hybrid DFT (HSE06) gives Li6AsP [P-6m2] a cell volume per atom of 15.1 A^3/atom.